We ran r2SCAN on hexagonal Ti₃Pd₃Si₂As [P6̄2m] and found that its shear modulus is 82 GPa and its Young's modulus is 211 GPa.

We ran PBE on orthorhombic gadolinium osmium boride (Gd₂OsB₆) [Pmma] and found that its shear modulus is 173.4 GPa and its Young's modulus is 404 GPa.

When orthorhombic cesium silver germanide (Cs₃AgGe₄) [Pmmn] is calculated with r²SCAN+rVV10, the shear modulus is 9 GPa and the Young's modulus is 24 GPa.

When TbAuIn [P-62m] is calculated with PBE, the shear modulus is 38.7 GPa and the Young's modulus is 101 GPa.

We ran r²SCAN+U on monoclinic iron osmium oxide (FeOsO₄) [P2/c] and found that its shear modulus is 58.6 GPa and its Young's modulus is 159 GPa.

We ran r2SCAN on V₂AlC MAX phase and found that its shear modulus is 138.6 GPa and its Young's modulus is 333 GPa. Experiment gives it a shear modulus of 116 GPa and a Young's modulus of 283 GPa (211 MAX phase).

When cubic tin boride (SnB₆) [Pm3̄m] (nonmagnetic calculation) is calculated with PBE, the shear modulus is 76 GPa and the Young's modulus is 195 GPa.

When CrSi2-type TaGe₂ is calculated with PBE, the shear modulus is 104 GPa and the Young's modulus is 254 GPa.